Formula	Space group	Case	Theory	Remark	Result
quartz (silicon dioxide)	P3_221	F interstitial paired with B on the Si site, charge -1, C1 symmetry, local vibrational mode: the 3rd highest of 4, in a phonon gap	PBEsol at r²SCAN's lattice	its lab check passed, but had no case like this	harmonic wavenumber 924 cm-1
NH2/NH-terminated β-Si3N4(0001) (6.0 NH2 nm⁻², 6.0 NH nm⁻²)	-	band of the Si-N stretch of NH2 bonded to Si (mixed with the motion of the slab's own bonds; one mode per cell) at the reacting site after the step N-H* + Hf(NEtMe)4 → N-Hf(NEtMe)3* + HNEtMe, 1.5 nm² cell	r²SCAN+rVV10	such values missed their lab check in r2SCAN+rVV10; the product may have lower forms	harmonic wavenumber 859 cm-1; harmonic wavenumber with D in place of H 824 cm-1
clean Si(001)-2×1	-	band of the scissor of AsH2 bonded to Si (one mode per cell) at the reacting site after the step AsH3(g) → AsH2* + H* (at the two atoms of one dimer (bare Si and bare Ge)), 2.4 nm² cell	r²SCAN+rVV10	the product may have lower forms	harmonic wavenumber 969 cm-1; harmonic wavenumber with D in place of H 690 cm-1